A (001)-oriented surface of LaO (space group I-43m) (11.1 Å film) was studied in TM (remark: doubtful: it includes the strain energy of another functional's geometry), where its surface energy γ equals 0.67 J m-2.
Within PET-MAD-S 1.6 (machine-learned potential), the (11-20) surface of BaSiF6 (space group R-3m) (7.2 Å film) is found to have a surface energy γ of 0.33 J m-2.
TiTaC2 (space group R-3m) was studied in r2SCAN, where its electronic DOS in a window of about ±0.4 eV centered on the Fermi energy equals 0.265 states/eV per atom.
The neutral Mn vacancy in MnIr2Co (space group P4/mmm) (32-atom cell) was studied in PBEsol (remark: doubtful), where its electronic DOS in a window of about ±0.4 eV centered on the Fermi energy equals 1.126 states/eV per atom, its spin polarisation near the Fermi level equals 37.03 %, its total spin moment per cell equals 10.34 Bohr magnetons and its largest on-site spin moment equals 2.401 Bohr magnetons.
Within HISS, ScAsTe (space group Pnma) is found to have a theoretical Eg (direct) of 0.735 eV.
Within HSE06, a Nb substitutional on Ge in alpha-cristobalite GeO2 (space group P41212) (1 in 8) is found to have a theoretical widest band gap in the vicinity of the Fermi level of 5.401 eV and a theoretical energy gap between occupied and unoccupied states of 0.000 eV. In the lab, undoped GeO2 (rutile, P42/mnm) shows a band gap of 4.68 eV.
A (11-20)-oriented surface of InGa3BP5 (space group R3m) (7.6 Å film) was studied in PBEsol, where its E_vac − E_CBM equals 4.29 eV.
Within PBEsol, namansilite (NaMnSi2O6) is found to have a largest on-site spin moment of 3.317 Bohr magnetons.
Within r2SCAN+D4, NaMgSb (space group P4/nmm) is found to have a theoretical energy gap of 1.49 eV.
Within SevenNet-0 (machine-learned potential), a Zn substitutional on Ag in AgAlSe2 (space group P-4m2) (1 in 8) is found to have a substitution energy E_sub of -0.69 eV.
Within MACE-MPA-0 (machine-learned potential), TiNb2Ga2 (space group P4/mbm) is found to have a ΔHf of -0.35 eV per atom.
Within r2SCAN+rVV10+SOC, a Pb substitutional on Al (site 1 of 2) in Ni9Al3C (space group P4/mmm) (16.7% Pb) (remark: doubtful: the average over energy may be far from the value at the Fermi level itself, and can even change the other way) is found to have an electronic DOS in a window of about ±0.4 eV centered on the Fermi energy of 0.577 states/eV per atom.